Computed values

Calculations on an Al atom (in CH3AlCl; bonded to C and Cl, and to 2 Si of the surface) of reacted AlMe2Cl (split into CH3AlCl (on Si) and CH3 (on Si)) on p(2×2) asymmetric-dimer reconstruction of clean Si(100) (at a coverage of 0.85/nm²) with r2SCAN+rVV10 (remark: other products may be lower) yield a d(Al–C) of 1.95 angstrom, a d(Al–Cl) of 2.13 angstrom, a shortest Al–Si bond length to the surface of 2.55 angstrom, a longest Al–Si bond length to the surface of 2.65 angstrom and a perpendicular height above the outermost heavy atom of the adsorbate-free substrate of 1.6 angstrom.